Computed values

hexagonal Ti$_3$Ni$_2$Au$_3$ (P-62m, no. 189) | DFT-r2SCAN | DOS near E$_F$ (about ±0.2 eV) 0.659 states/eV per atom
tetragonal RbCrSe$_2$ (I-4m2, no. 119) | SevenNet-0 (machine-learned potential) (remark: doubtful: it relaxed to a cell whose proportions differ from the given one's by over 8%) | C44 9.65 GPa | Poisson's ratio (Voigt–Reuss–Hill average) 0.301 | polycrystalline longitudinal elastic wave velocity v$_l$ 2.840 km s⁻¹ | isotropic aggregate V$_S$ 1.516 km s⁻¹ | θ$_D$ from the mean sound velocity 163.2 K
TaPt8 (I4/mmm) | HSE12 | DOS near E$_F$ (about ±0.2 eV) 0.571 states/eV per atom
HfSnPtS6 (P3m1) | optB88-vdW | m$_h$* (harmonic average over directions) 1.367 m_e